Calculated properties

Q: What does r²SCAN give for Ti on the Al sublattice at the metastable structure of the Σ5 (310)[001] symmetric tilt boundary in θ-CuAl2 (substituting for Al 2.6 Å from the boundary plane, one solute atom per 0.91 nm²) (remark: not checked against measurements)?
A: The E_seg vs. substitutional solute in bulk CuAl2 (E_seg < 0: segregation favored) is -0.48 eV.